Calculated properties

Q: What does r2SCAN meta-GGA give for cesium manganese bromide (P63/mmc) (-1% (0001) biaxial strain) (remark: not the ground state; doubtful)?
A: The hole effective mass (harmonic mean over directions) is 1.171 m₀.

Q: What does SevenNet-l3i5 (machine-learned potential) give for GaRhTa (Pnma)?
A: The mean atomic volume is 15.7 Å³ per atom.